Simulation summary

Au6P3Te2Se [Cm] by PBEsol -> lowest optical phonon at the zone centre (negative if imaginary) 44.96 cm⁻¹
NbTa2C2 [R-3m, #166] by HSE06 -> density of states within about 0.2 eV of the Fermi level 0.237 states/eV per atom
Nb2Pt3 [I4/mmm] by HSE06 -> density of states within about 0.2 eV of the Fermi level 0.673 states/eV per atom
InNbF6 [Fm-3m, #225] by HSE06 -> theoretical smallest direct gap 4.228 eV
BiSb3S4Te2 [Cm, #8] by r²SCAN0 (remark: doubtful: it includes the strain energy of another functional's geometry) -> energy of mixing from Bi2S2Te and Sb2S2Te in the R3m structure -14.71 meV/atom
Mg2PdH4 [I4/mmm, #139] by PBEsol -> lowest optical phonon at the zone centre (negative if imaginary) 140.7 cm⁻¹
Ca2CuZn3 [R-3m, #166] by vdW-DF-C09 -> volume 18.5 Å³/atom
Ag2HgSiSTe3 [Cm, #8] by HSEsol+SOC -> theoretical band gap 1.00 eV
Ga3B2Sb5 [Imm2, #44] by r²SCAN (remark: without LO-TO splitting) -> highest zone-center phonon frequency 536 cm-1
Mn2InGe [I4mm, #107] by PET-OMat-S (machine-learned potential) (remark: without LO-TO splitting) -> highest zone-center phonon frequency 298 cm-1
SnMoS4 [Cm], +1.5% biaxial strain in the (100) plane by HSE06 -> theoretical band gap 0.00 eV
Cd4Bi6O13 [Amm2, #38], on the lattice of Ca4Bi6O13 by HISS -> theoretical band gap 3.40 eV
YRhTe [F-43m, #216] by SCAN+rVV10 -> formation energy -1.27 eV/atom
B6P2AsSb3 [P3m1, #156] by HSE06 (remark: doubtful: it includes the strain energy of another functional's geometry) -> formation energy 0.10 eV/atom
BaPdTe [I41md] by r²SCAN -> volume 29.6 Å³/atom
CdAu2Al [Cm, #8] by HSE06 -> density of states within about 0.2 eV of the Fermi level 0.213 states/eV per atom, mean Fermi velocity 11.80 10⁵ m/s